Relaxed structures from a DFT study of the etch step (*O)3SiF + HF(g) + H2O(g) → (*O)2SiF2 + *OH + H2O(g) (HF breaking the Si-O back bond, with H2O as the proton's relay; once the site has reacted with 1 HF) on bare α-quartz SiO2(0001), closed by siloxane bridges

They can include metastable forms, forms that only their symmetry keeps from distorting, and reference structures, such as a clean host or a free molecule. Many lattices were held, and may come from another functional. Learned potentials proposed many of the starting structures, and made any amorphous part.

A slab (2 F, 18 H, 78 O and 35 Si atoms), relaxed in r2SCAN+rVV10 with the first 56 atoms held:
133
Lattice="12.8783 0 0 -6.4392 11.153 0 0 0 25" pbc="T T F"
O 4.898 0.035 6
H 0.004 0.703 6.009
O 0.299 1.628 6
H 8.283 2.296 6.009
O 8.578 3.221 6
H 3.683 3.89 6.009
O 3.978 4.815 6
H -0.916 5.483 6.009
O -0.621 6.408 6
H 7.363 7.076 6.009
O 7.658 8.001 6
H 2.764 8.669 6.009
O 3.058 9.595 6
H -1.836 10.263 6.009
H 6.634 0.006 6.192
H 2.035 1.599 6.192
H 10.314 3.192 6.192
H 5.714 4.786 6.192
H 1.115 6.379 6.192
H -3.484 7.972 6.192
H 4.794 9.565 6.192
O 7.541 0.274 6.441
O 2.942 1.867 6.441
O -1.658 3.46 6.441
O 6.621 5.053 6.441
O 2.022 6.647 6.441
O -2.578 8.24 6.441
O 5.701 9.833 6.441
Si 4.106 0.968 7.098
Si -0.493 2.562 7.098
Si 7.786 4.155 7.098
Si 3.187 5.748 7.098
Si -1.413 7.341 7.098
Si 6.866 8.935 7.098
Si 2.267 10.528 7.098
O 9.677 0.513 7.697
O 5.077 2.107 7.697
O 0.478 3.7 7.697
O 8.757 5.293 7.697
O 4.157 6.887 7.697
O -0.442 8.48 7.697
O -5.042 10.073 7.697
O -0.869 1.538 8.291
O 7.41 3.131 8.291
O 2.81 4.724 8.291
O -1.789 6.317 8.291
O 6.49 7.911 8.291
O 1.891 9.504 8.291
O -2.709 11.097 8.291
Si 10.744 0.739 8.89
Si 6.144 2.333 8.89
Si 1.545 3.926 8.89
Si -3.054 5.519 8.89
Si 5.225 7.113 8.89
Si 0.625 8.706 8.89
Si -3.974 10.299 8.89
O 10.201 4.052 9.414
O 4.717 10.439 9.444
O 6.552 0.883 9.452
O 1.948 2.471 9.46
O 5.645 5.665 9.457
O 0.969 7.247 9.494
O -3.558 8.854 9.459
O 10.15 1.575 10.135
O 5.551 3.167 10.132
O 0.97 4.748 10.144
O -3.63 6.355 10.137
O 4.623 7.945 10.129
O 0.059 9.556 10.138
O -4.576 11.135 10.138
Si 1.888 1.48 10.721
Si 10.255 3.089 10.703
Si 5.571 4.669 10.715
Si -3.618 7.855 10.718
Si 4.63 9.447 10.706
Si 0.053 11.056 10.724
Si 0.936 6.243 10.757
H -0.477 2.968 11.356
O -1.306 3.431 11.546
O 5.187 0.006 11.683
O 7.741 0.29 11.68
O 0.564 1.658 11.678
O 3.123 1.814 11.698
O 4.267 4.794 11.671
O 6.838 4.988 11.672
O 2.205 6.622 11.686
O 7.948 7.968 11.667
O -2.361 8.201 11.675
O 3.328 9.576 11.661
O 5.891 9.787 11.66
O 9.063 3.312 11.772
O -0.341 6.24 11.755
Si 7.885 0.358 13.297
Si 0.518 1.469 13.321
Si 3.268 1.907 13.315
Si 4.232 4.631 13.295
Si 6.982 5.072 13.285
Si 2.334 6.705 13.305
Si 7.914 7.814 13.29
Si -2.23 8.273 13.294
Si 3.298 9.418 13.287
Si 6.031 9.88 13.272
Si -1.28 10.995 13.309
Si 8.96 3.058 13.368
Si -0.388 6.14 13.391
O -5.811 11.048 13.632
O 8.954 1.484 13.7
O 4.295 3.073 13.695
O 7.997 6.254 13.698
O 3.369 7.866 13.696
O -1.204 9.435 13.7
O -1.76 6.838 13.848
O 6.568 8.474 13.846
O 1.96 10.088 13.848
O 3.809 0.499 13.872
O 6.429 0.619 13.938
O 1.812 2.203 13.942
O 7.561 3.689 13.857
O -0.282 4.634 13.934
O 2.894 5.297 13.858
O 5.531 5.351 13.927
O 0.885 6.975 13.936
O -3.687 8.562 13.927
O 4.584 10.167 13.916
O -0.809 2.056 13.977
O 10.112 3.783 14.225
Si -1.22 3.502 14.566
H 9.441 5.884 15.477
F -1.078 3.451 16.128
O -3.172 5.988 16.402
F -0.64 6.367 16.402
H -1.59 6.266 16.457
H 9.516 5.14 16.817

A slab (2 F, 18 H, 78 O and 35 Si atoms), relaxed in r2SCAN+rVV10 with the first 56 atoms held:
133
Lattice="12.8783 0 0 -6.4392 11.153 0 0 0 25" pbc="T T F"
O 4.898 0.035 6
H 0.004 0.703 6.009
O 0.299 1.628 6
H 8.283 2.296 6.009
O 8.578 3.221 6
H 3.683 3.89 6.009
O 3.978 4.815 6
H -0.916 5.483 6.009
O -0.621 6.408 6
H 7.363 7.076 6.009
O 7.658 8.001 6
H 2.764 8.669 6.009
O 3.058 9.595 6
H -1.836 10.263 6.009
H 6.634 0.006 6.192
H 2.035 1.599 6.192
H 10.314 3.192 6.192
H 5.714 4.786 6.192
H 1.115 6.379 6.192
H -3.484 7.972 6.192
H 4.794 9.565 6.192
O 7.541 0.274 6.441
O 2.942 1.867 6.441
O -1.658 3.46 6.441
O 6.621 5.053 6.441
O 2.022 6.647 6.441
O -2.578 8.24 6.441
O 5.701 9.833 6.441
Si 4.106 0.968 7.098
Si -0.493 2.562 7.098
Si 7.786 4.155 7.098
Si 3.187 5.748 7.098
Si -1.413 7.341 7.098
Si 6.866 8.935 7.098
Si 2.267 10.528 7.098
O 9.677 0.513 7.697
O 5.077 2.107 7.697
O 0.478 3.7 7.697
O 8.757 5.293 7.697
O 4.157 6.887 7.697
O -0.442 8.48 7.697
O -5.042 10.073 7.697
O -0.869 1.538 8.291
O 7.41 3.131 8.291
O 2.81 4.724 8.291
O -1.789 6.317 8.291
O 6.49 7.911 8.291
O 1.891 9.504 8.291
O -2.709 11.097 8.291
Si 10.744 0.739 8.89
Si 6.144 2.333 8.89
Si 1.545 3.926 8.89
Si -3.054 5.519 8.89
Si 5.225 7.113 8.89
Si 0.625 8.706 8.89
Si -3.974 10.299 8.89
O 10.039 4.042 9.445
O -3.538 8.855 9.447
O 6.545 0.883 9.456
O 1.911 2.457 9.462
O 5.68 5.682 9.485
O 1.038 7.273 9.491
O 4.71 10.439 9.461
O 10.133 1.564 10.144
O 5.534 3.165 10.123
O -3.623 6.371 10.136
O 4.635 7.947 10.134
O 0.051 9.554 10.138
O -4.571 11.115 10.144
O 1.115 4.798 10.158
Si 1.866 1.463 10.723
Si 10.433 3.075 10.663
Si 5.615 4.656 10.717
Si -3.613 7.866 10.705
Si 4.621 9.447 10.724
Si 0.043 11.053 10.724
Si 1.005 6.275 10.754
O -0.921 3.45 10.881
H -0.344 2.837 11.36
O 7.942 7.989 11.648
O 7.727 0.304 11.683
O 0.558 1.557 11.699
O 3.105 1.82 11.691
O 4.346 4.816 11.708
O 6.936 4.862 11.652
O -0.315 6.328 11.696
O 2.242 6.626 11.737
O -2.369 8.207 11.681
O 3.309 9.534 11.676
O 5.862 9.803 11.703
O -1.265 11.144 11.682
O 9.584 3.33 12.025
Si 7.861 0.327 13.3
Si 0.434 1.493 13.348
Si 3.217 1.889 13.31
Si 4.3 4.583 13.32
Si 7.091 4.982 13.257
Si -0.379 6.087 13.31
Si 7.899 7.836 13.261
Si -2.219 8.256 13.292
Si 3.255 9.381 13.302
Si 5.983 9.897 13.319
Si -1.307 10.994 13.307
Si 2.356 6.656 13.355
Si 9.204 2.948 13.535
O 8.984 1.378 13.746
O 4.286 3.021 13.693
O -0.328 4.536 13.664
O 8.008 6.262 13.67
O -1.218 9.434 13.717
O -5.905 11.079 13.741
O -0.918 2.188 13.792
O -1.723 6.822 13.844
O 3.346 7.848 13.767
O 1.886 10.026 13.822
O 3.766 0.473 13.857
O 6.406 0.619 13.935
O 1.769 2.201 13.938
O 7.8 3.687 13.875
O 5.653 5.206 13.947
O 2.99 5.282 13.91
O -3.682 8.515 13.942
O 6.567 8.483 13.854
O 0.888 6.85 13.98
O 4.524 10.136 13.953
O 10.177 3.55 14.706
Si -0.998 3.579 14.832
H 8.905 6.035 15.193
H 9.578 4.566 15.428
F -1.159 4.899 15.9
O 9.317 5.501 15.915
F -0.199 2.807 15.986
H -2.634 5.812 16.058

A slab (2 F, 18 H, 78 O and 35 Si atoms), relaxed in r2SCAN+rVV10 with the first 56 atoms held:
133
Lattice="12.8783 0 0 -6.4392 11.153 0 0 0 25" pbc="T T F"
O 4.898 0.035 6
H 0.004 0.703 6.009
O 0.299 1.628 6
H 8.283 2.296 6.009
O 8.578 3.221 6
H 3.683 3.89 6.009
O 3.978 4.815 6
H -0.916 5.483 6.009
O -0.621 6.408 6
H 7.363 7.076 6.009
O 7.658 8.001 6
H 2.764 8.669 6.009
O 3.058 9.595 6
H -1.836 10.263 6.009
H 6.634 0.006 6.192
H 2.035 1.599 6.192
H 10.314 3.192 6.192
H 5.714 4.786 6.192
H 1.115 6.379 6.192
H -3.484 7.972 6.192
H 4.794 9.565 6.192
O 7.541 0.274 6.441
O 2.942 1.867 6.441
O -1.658 3.46 6.441
O 6.621 5.053 6.441
O 2.022 6.647 6.441
O -2.578 8.24 6.441
O 5.701 9.833 6.441
Si 4.106 0.968 7.098
Si -0.493 2.562 7.098
Si 7.786 4.155 7.098
Si 3.187 5.748 7.098
Si -1.413 7.341 7.098
Si 6.866 8.935 7.098
Si 2.267 10.528 7.098
O 9.677 0.513 7.697
O 5.077 2.107 7.697
O 0.478 3.7 7.697
O 8.757 5.293 7.697
O 4.157 6.887 7.697
O -0.442 8.48 7.697
O -5.042 10.073 7.697
O -0.869 1.538 8.291
O 7.41 3.131 8.291
O 2.81 4.724 8.291
O -1.789 6.317 8.291
O 6.49 7.911 8.291
O 1.891 9.504 8.291
O -2.709 11.097 8.291
Si 10.744 0.739 8.89
Si 6.144 2.333 8.89
Si 1.545 3.926 8.89
Si -3.054 5.519 8.89
Si 5.225 7.113 8.89
Si 0.625 8.706 8.89
Si -3.974 10.299 8.89
O 6.566 0.886 9.445
O 10.225 4.056 9.408
O 5.639 5.655 9.428
O 4.72 10.435 9.437
O 1.93 2.467 9.459
O 0.91 7.242 9.524
O -3.517 8.869 9.469
O 10.152 1.573 10.13
O 5.541 3.164 10.13
O -3.631 6.362 10.134
O 4.637 7.942 10.137
O 0.079 9.568 10.141
O -4.603 11.13 10.129
O 0.977 4.746 10.151
Si 1.871 1.472 10.718
Si 10.252 3.089 10.698
Si 5.558 4.673 10.695
Si -3.592 7.859 10.718
Si 4.642 9.451 10.704
Si 0.086 11.068 10.723
Si 0.915 6.231 10.785
H -0.494 2.96 11.365
O -1.324 3.409 11.573
O 4.246 4.822 11.638
O 6.817 5.013 11.646
O 5.221 0.013 11.684
O 7.773 0.313 11.674
O 0.558 1.662 11.696
O 3.142 1.784 11.656
O 9.021 3.307 11.713
O 2.184 6.662 11.692
O 7.976 8.021 11.657
O -2.326 8.151 11.693
O 3.341 9.583 11.661
O 5.902 9.8 11.657
O -0.331 6.145 11.836
Si 7.93 0.41 13.29
Si 0.539 1.493 13.343
Si 3.313 1.91 13.265
Si 8.961 3.12 13.324
Si 4.228 4.654 13.263
Si 6.966 5.085 13.261
Si 2.338 6.734 13.307
Si 7.925 7.826 13.273
Si -2.205 8.282 13.306
Si 3.314 9.441 13.287
Si 6.046 9.898 13.268
Si -1.236 11.015 13.308
Si -0.374 6.131 13.469
O 4.327 3.091 13.633
O 7.988 6.266 13.645
O -5.804 11.069 13.64
O 8.999 1.541 13.678
O 3.378 7.889 13.702
O -1.185 9.454 13.704
O 7.517 3.681 13.804
O 2.886 5.311 13.839
O 6.59 8.497 13.845
O 3.85 0.518 13.862
O 6.468 0.644 13.934
O 1.868 2.216 13.887
O 5.516 5.387 13.9
O -1.711 6.887 13.948
O -3.669 8.554 13.935
O 1.991 10.134 13.85
O 4.603 10.185 13.915
O 0.898 7.015 13.962
O -0.694 2.138 14.144
O 10.095 3.968 14.078
O -0.251 4.729 14.213
H 9.756 4.563 14.805
Si -0.553 3.439 15.108
H -3.231 6.429 15.766
F 0.726 3.252 16.021
O 9.336 5.564 16.056
F -1.645 3.532 16.248
H -2.967 5.308 16.786

A slab (2 F, 18 H, 78 O and 35 Si atoms), relaxed in r2SCAN+rVV10 with the first 56 atoms held:
133
Lattice="12.8783 0 0 -6.4392 11.153 0 0 0 25" pbc="T T F"
O 4.898 0.035 6
H 0.004 0.703 6.009
O 0.299 1.628 6
H 8.283 2.296 6.009
O 8.578 3.221 6
H 3.683 3.89 6.009
O 3.978 4.815 6
H -0.916 5.483 6.009
O -0.621 6.408 6
H 7.363 7.076 6.009
O 7.658 8.001 6
H 2.764 8.669 6.009
O 3.058 9.595 6
H -1.836 10.263 6.009
H 6.634 0.006 6.192
H 2.035 1.599 6.192
H 10.314 3.192 6.192
H 5.714 4.786 6.192
H 1.115 6.379 6.192
H -3.484 7.972 6.192
H 4.794 9.565 6.192
O 7.541 0.274 6.441
O 2.942 1.867 6.441
O -1.658 3.46 6.441
O 6.621 5.053 6.441
O 2.022 6.647 6.441
O -2.578 8.24 6.441
O 5.701 9.833 6.441
Si 4.106 0.968 7.098
Si -0.493 2.562 7.098
Si 7.786 4.155 7.098
Si 3.187 5.748 7.098
Si -1.413 7.341 7.098
Si 6.866 8.935 7.098
Si 2.267 10.528 7.098
O 9.677 0.513 7.697
O 5.077 2.107 7.697
O 0.478 3.7 7.697
O 8.757 5.293 7.697
O 4.157 6.887 7.697
O -0.442 8.48 7.697
O -5.042 10.073 7.697
O -0.869 1.538 8.291
O 7.41 3.131 8.291
O 2.81 4.724 8.291
O -1.789 6.317 8.291
O 6.49 7.911 8.291
O 1.891 9.504 8.291
O -2.709 11.097 8.291
Si 10.744 0.739 8.89
Si 6.144 2.333 8.89
Si 1.545 3.926 8.89
Si -3.054 5.519 8.89
Si 5.225 7.113 8.89
Si 0.625 8.706 8.89
Si -3.974 10.299 8.89
O 10.228 4.054 9.402
O 4.71 10.435 9.44
O 6.554 0.885 9.459
O 1.934 2.475 9.458
O 5.637 5.664 9.455
O 0.971 7.241 9.487
O -3.548 8.856 9.465
O 10.173 1.585 10.14
O 5.537 3.168 10.123
O 0.933 4.745 10.146
O -3.636 6.353 10.135
O 4.621 7.945 10.128
O 0.063 9.553 10.141
O -4.581 11.132 10.128
Si 1.855 1.475 10.718
Si 10.283 3.101 10.702
Si 5.563 4.665 10.713
Si -3.624 7.853 10.722
Si 4.623 9.448 10.704
Si 0.045 11.056 10.735
Si 0.936 6.256 10.757
H -0.492 3.804 11.057
O -1.273 3.489 11.534
O 7.714 0.282 11.711
O 0.531 1.609 11.653
O 3.098 1.835 11.682
O 4.258 4.793 11.669
O 6.832 4.977 11.662
O 2.202 6.621 11.685
O 7.939 7.983 11.662
O -2.366 8.162 11.692
O 3.316 9.578 11.654
O 5.876 9.791 11.667
O -1.284 11.15 11.665
O 9.1 3.293 11.779
O -0.343 6.227 11.757
Si 7.852 0.361 13.34
Si 0.481 1.479 13.276
Si 3.229 1.914 13.299
Si 4.23 4.621 13.294
Si 6.98 5.061 13.279
Si 2.343 6.705 13.306
Si 7.9 7.808 13.286
Si -2.245 8.276 13.311
Si 3.272 9.426 13.278
Si 6.02 9.884 13.276
Si -1.316 11.01 13.295
Si 8.949 3.043 13.373
Si -0.391 6.152 13.391
O 8.966 1.466 13.678
O 4.267 3.065 13.694
O 7.981 6.251 13.671
O 3.371 7.873 13.684
O -1.229 9.453 13.698
O -5.852 11.067 13.662
O 3.757 0.497 13.844
O 7.54 3.664 13.829
O 6.555 8.478 13.846
O 1.931 10.072 13.846
O 6.381 0.642 13.924
O 1.767 2.225 13.91
O 2.894 5.299 13.858
O 5.527 5.339 13.922
O -1.728 6.868 13.9
O 0.892 6.968 13.943
O -3.706 8.562 13.927
O 4.562 10.178 13.917
O -0.847 2.059 13.955
O -0.297 4.658 13.976
O 10.093 3.783 14.229
Si -1.247 3.504 14.549
H 10.901 0.319 15.556
F -1.068 3.415 16.117
F 8.07 0.661 16.245
H 9.019 0.647 16.385
O 10.603 0.58 16.439
H 11.051 1.41 16.642

A slab (2 F, 18 H, 78 O and 35 Si atoms), relaxed in r2SCAN+rVV10 with the first 56 atoms held:
133
Lattice="12.8783 0 0 -6.4392 11.153 0 0 0 25" pbc="T T F"
O 4.898 0.035 6
H 0.004 0.703 6.009
O 0.299 1.628 6
H 8.283 2.296 6.009
O 8.578 3.221 6
H 3.683 3.89 6.009
O 3.978 4.815 6
H -0.916 5.483 6.009
O -0.621 6.408 6
H 7.363 7.076 6.009
O 7.658 8.001 6
H 2.764 8.669 6.009
O 3.058 9.595 6
H -1.836 10.263 6.009
H 6.634 0.006 6.192
H 2.035 1.599 6.192
H 10.314 3.192 6.192
H 5.714 4.786 6.192
H 1.115 6.379 6.192
H -3.484 7.972 6.192
H 4.794 9.565 6.192
O 7.541 0.274 6.441
O 2.942 1.867 6.441
O -1.658 3.46 6.441
O 6.621 5.053 6.441
O 2.022 6.647 6.441
O -2.578 8.24 6.441
O 5.701 9.833 6.441
Si 4.106 0.968 7.098
Si -0.493 2.562 7.098
Si 7.786 4.155 7.098
Si 3.187 5.748 7.098
Si -1.413 7.341 7.098
Si 6.866 8.935 7.098
Si 2.267 10.528 7.098
O 9.677 0.513 7.697
O 5.077 2.107 7.697
O 0.478 3.7 7.697
O 8.757 5.293 7.697
O 4.157 6.887 7.697
O -0.442 8.48 7.697
O -5.042 10.073 7.697
O -0.869 1.538 8.291
O 7.41 3.131 8.291
O 2.81 4.724 8.291
O -1.789 6.317 8.291
O 6.49 7.911 8.291
O 1.891 9.504 8.291
O -2.709 11.097 8.291
Si 10.744 0.739 8.89
Si 6.144 2.333 8.89
Si 1.545 3.926 8.89
Si -3.054 5.519 8.89
Si 5.225 7.113 8.89
Si 0.625 8.706 8.89
Si -3.974 10.299 8.89
O 10.218 4.053 9.407
O 4.717 10.438 9.443
O 6.553 0.885 9.458
O 1.943 2.469 9.453
O 5.635 5.663 9.453
O 0.971 7.245 9.49
O -3.548 8.859 9.469
O 10.154 1.578 10.135
O 5.541 3.168 10.127
O 0.972 4.745 10.148
O -3.637 6.356 10.133
O 4.624 7.946 10.129
O 0.053 9.553 10.135
O -4.579 11.135 10.136
Si 1.884 1.481 10.716
Si 10.25 3.094 10.7
Si 5.561 4.667 10.713
Si -3.619 7.853 10.723
Si 4.629 9.448 10.705
Si 0.044 11.052 10.729
Si 0.937 6.244 10.753
H -0.477 3.011 11.337
O -1.317 3.434 11.563
O 7.722 0.265 11.699
O 0.556 1.656 11.67
O 3.114 1.828 11.694
O 4.256 4.79 11.67
O 6.825 4.993 11.665
O -0.344 6.235 11.75
O 2.199 6.628 11.688
O 7.946 7.984 11.666
O -2.36 8.166 11.691
O 3.328 9.58 11.661
O 5.887 9.793 11.661
O -1.278 11.151 11.668
O 9.051 3.335 11.75
Si 7.869 0.364 13.324
Si 0.513 1.474 13.309
Si 3.259 1.912 13.311
Si 8.941 3.058 13.346
Si 4.234 4.629 13.295
Si 6.978 5.069 13.281
Si 2.34 6.706 13.305
Si 7.912 7.806 13.289
Si -2.234 8.27 13.31
Si 3.286 9.425 13.285
Si 6.034 9.877 13.27
Si -1.296 11.002 13.297
Si -0.388 6.145 13.378
O 8.98 1.478 13.635
O -5.823 11.056 13.642
O 4.288 3.072 13.698
O 7.99 6.25 13.676
O 3.37 7.873 13.692
O -1.214 9.444 13.696
O 7.536 3.668 13.829
O 6.567 8.476 13.847
O 3.783 0.495 13.856
O 6.401 0.641 13.917
O 1.799 2.215 13.934
O 2.896 5.3 13.86
O 5.528 5.352 13.925
O -1.726 6.857 13.895
O 0.889 6.962 13.946
O -3.694 8.561 13.929
O 1.955 10.087 13.857
O 4.582 10.177 13.919
O -0.817 2.051 13.978
O -0.289 4.65 13.962
O 10.098 3.783 14.195
Si -1.248 3.506 14.538
H 10.909 0.316 15.561
F -1.09 3.433 16.109
F 8.09 0.769 16.24
O 10.617 0.591 16.442
H 9.036 0.715 16.385
H 11.09 1.407 16.643

A slab (2 F, 18 H, 78 O and 35 Si atoms), relaxed in r2SCAN+rVV10 with the first 56 atoms held:
133
Lattice="12.8783 0 0 -6.4392 11.153 0 0 0 25" pbc="T T F"
O 4.898 0.035 6
H 0.004 0.703 6.009
O 0.299 1.628 6
H 8.283 2.296 6.009
O 8.578 3.221 6
H 3.683 3.89 6.009
O 3.978 4.815 6
H -0.916 5.483 6.009
O -0.621 6.408 6
H 7.363 7.076 6.009
O 7.658 8.001 6
H 2.764 8.669 6.009
O 3.058 9.595 6
H -1.836 10.263 6.009
H 6.634 0.006 6.192
H 2.035 1.599 6.192
H 10.314 3.192 6.192
H 5.714 4.786 6.192
H 1.115 6.379 6.192
H -3.484 7.972 6.192
H 4.794 9.565 6.192
O 7.541 0.274 6.441
O 2.942 1.867 6.441
O -1.658 3.46 6.441
O 6.621 5.053 6.441
O 2.022 6.647 6.441
O -2.578 8.24 6.441
O 5.701 9.833 6.441
Si 4.106 0.968 7.098
Si -0.493 2.562 7.098
Si 7.786 4.155 7.098
Si 3.187 5.748 7.098
Si -1.413 7.341 7.098
Si 6.866 8.935 7.098
Si 2.267 10.528 7.098
O 9.677 0.513 7.697
O 5.077 2.107 7.697
O 0.478 3.7 7.697
O 8.757 5.293 7.697
O 4.157 6.887 7.697
O -0.442 8.48 7.697
O -5.042 10.073 7.697
O -0.869 1.538 8.291
O 7.41 3.131 8.291
O 2.81 4.724 8.291
O -1.789 6.317 8.291
O 6.49 7.911 8.291
O 1.891 9.504 8.291
O -2.709 11.097 8.291
Si 10.744 0.739 8.89
Si 6.144 2.333 8.89
Si 1.545 3.926 8.89
Si -3.054 5.519 8.89
Si 5.225 7.113 8.89
Si 0.625 8.706 8.89
Si -3.974 10.299 8.89
O 10.193 4.05 9.415
O 4.718 10.437 9.438
O 6.55 0.882 9.452
O 1.956 2.472 9.456
O 5.637 5.664 9.459
O 0.97 7.246 9.493
O -3.551 8.856 9.458
O 10.156 1.575 10.138
O 5.542 3.165 10.129
O 0.966 4.745 10.144
O -3.632 6.359 10.134
O 4.624 7.945 10.128
O 0.06 9.556 10.139
O -4.571 11.137 10.139
Si 1.893 1.482 10.718
Si 10.258 3.09 10.708
Si 5.568 4.665 10.716
Si -3.617 7.858 10.719
Si 4.632 9.449 10.702
Si 0.051 11.056 10.725
Si 0.932 6.241 10.753
H -0.463 3.001 11.333
O -1.297 3.446 11.537
O 5.181 0.005 11.681
O 7.736 0.293 11.682
O 0.568 1.663 11.669
O 3.124 1.822 11.702
O 4.262 4.784 11.676
O 6.831 4.978 11.671
O 2.212 6.607 11.677
O 7.947 7.984 11.66
O -2.358 8.192 11.679
O 3.326 9.579 11.653
O 5.89 9.794 11.657
O 9.077 3.311 11.788
O -0.337 6.245 11.757
Si 7.881 0.36 13.299
Si 0.511 1.47 13.307
Si 3.262 1.905 13.317
Si 4.244 4.627 13.297
Si 6.99 5.072 13.286
Si 2.339 6.711 13.289
Si 7.916 7.816 13.284
Si -2.233 8.267 13.3
Si 3.299 9.425 13.279
Si 6.033 9.881 13.27
Si -1.284 10.992 13.308
Si 8.962 3.058 13.386
Si -0.394 6.138 13.392
O -5.808 11.052 13.626
O 8.952 1.479 13.706
O 4.278 3.075 13.72
O 7.994 6.259 13.672
O 3.374 7.868 13.68
O -1.206 9.435 13.699
O 6.569 8.478 13.843
O 1.956 10.084 13.84
O 3.803 0.498 13.872
O 6.423 0.618 13.936
O -0.822 2.052 13.948
O 1.802 2.208 13.944
O 7.553 3.681 13.851
O -0.275 4.625 13.922
O 2.9 5.302 13.869
O 5.535 5.348 13.929
O -1.75 6.842 13.859
O 0.896 6.957 13.937
O -3.69 8.575 13.918
O 4.584 10.171 13.909
O 10.113 3.771 14.251
Si -1.222 3.496 14.558
H 2.033 4.757 15.619
F -0.978 3.403 16.11
F -0.469 6.229 16.366
O 1.652 4.805 16.508
H 0.35 5.743 16.475
H 1.317 3.921 16.696

A slab (2 F, 18 H, 78 O and 35 Si atoms), relaxed in r2SCAN+rVV10 with the first 56 atoms held:
133
Lattice="12.8783 0 0 -6.4392 11.153 0 0 0 25" pbc="T T F"
O 4.898 0.035 6
H 0.004 0.703 6.009
O 0.299 1.628 6
H 8.283 2.296 6.009
O 8.578 3.221 6
H 3.683 3.89 6.009
O 3.978 4.815 6
H -0.916 5.483 6.009
O -0.621 6.408 6
H 7.363 7.076 6.009
O 7.658 8.001 6
H 2.764 8.669 6.009
O 3.058 9.595 6
H -1.836 10.263 6.009
H 6.634 0.006 6.192
H 2.035 1.599 6.192
H 10.314 3.192 6.192
H 5.714 4.786 6.192
H 1.115 6.379 6.192
H -3.484 7.972 6.192
H 4.794 9.565 6.192
O 7.541 0.274 6.441
O 2.942 1.867 6.441
O -1.658 3.46 6.441
O 6.621 5.053 6.441
O 2.022 6.647 6.441
O -2.578 8.24 6.441
O 5.701 9.833 6.441
Si 4.106 0.968 7.098
Si -0.493 2.562 7.098
Si 7.786 4.155 7.098
Si 3.187 5.748 7.098
Si -1.413 7.341 7.098
Si 6.866 8.935 7.098
Si 2.267 10.528 7.098
O 9.677 0.513 7.697
O 5.077 2.107 7.697
O 0.478 3.7 7.697
O 8.757 5.293 7.697
O 4.157 6.887 7.697
O -0.442 8.48 7.697
O -5.042 10.073 7.697
O -0.869 1.538 8.291
O 7.41 3.131 8.291
O 2.81 4.724 8.291
O -1.789 6.317 8.291
O 6.49 7.911 8.291
O 1.891 9.504 8.291
O -2.709 11.097 8.291
Si 10.744 0.739 8.89
Si 6.144 2.333 8.89
Si 1.545 3.926 8.89
Si -3.054 5.519 8.89
Si 5.225 7.113 8.89
Si 0.625 8.706 8.89
Si -3.974 10.299 8.89
O 10.127 4.046 9.424
O -3.547 8.85 9.443
O 6.559 0.883 9.453
O 1.884 2.469 9.501
O 5.657 5.67 9.463
O 1.055 7.271 9.467
O 4.714 10.446 9.477
O 10.115 1.577 10.122
O 5.523 3.159 10.119
O 1.04 4.797 10.138
O -3.618 6.364 10.14
O 4.646 7.948 10.14
O 0.063 9.548 10.145
O -4.567 11.123 10.137
Si 10.394 3.075 10.678
Si 5.59 4.654 10.705
Si 0.982 6.279 10.724
Si -3.625 7.867 10.71
Si 4.637 9.445 10.731
Si 0.063 11.053 10.721
Si 1.841 1.459 10.757
O -0.95 3.277 11.056
O 6.893 4.886 11.639
O -0.356 6.345 11.645
O 7.934 7.989 11.649
O 5.201 0.002 11.684
O 7.756 0.288 11.677
O 3.109 1.835 11.694
O 4.303 4.813 11.678
O 2.201 6.618 11.73
O -2.379 8.223 11.682
O 3.317 9.518 11.682
O 5.861 9.804 11.729
O 0.586 1.448 11.786
H -0.694 3.755 11.854
O 9.451 3.365 11.961
Si 7.894 0.362 13.291
Si 3.267 1.893 13.307
Si 4.291 4.596 13.295
Si 7.055 5.011 13.251
Si -0.454 6.117 13.253
Si 2.312 6.615 13.347
Si 7.911 7.782 13.269
Si -2.252 8.283 13.299
Si 3.247 9.353 13.294
Si 6.011 9.829 13.342
Si -1.272 10.992 13.306
Si 0.53 1.394 13.403
Si 9.094 3.031 13.504
O -0.499 4.527 13.51
O 8.045 6.219 13.619
O 9.003 1.433 13.72
O 4.327 3.035 13.678
O -1.207 9.432 13.712
O 7.64 3.636 13.829
O -1.754 6.845 13.836
O 3.272 7.825 13.779
O 6.547 8.396 13.845
O -5.878 10.987 13.826
O 3.808 0.479 13.858
O 6.439 0.618 13.936
O 2.949 5.242 13.883
O 5.607 5.29 13.912
O -3.711 8.559 13.924
O 1.931 10.071 13.852
O 1.828 2.159 13.99
O 0.839 6.766 13.974
O 4.538 10.064 13.98
O -0.781 2.051 14.051
O 10.136 3.695 14.532
Si -1.154 3.51 14.622
H 4.029 10.426 15.759
F -0.526 3.931 15.987
F 10.778 1.977 16.621
H 2.743 10.552 16.598
O 3.691 10.718 16.622
H 10.497 1.052 16.653
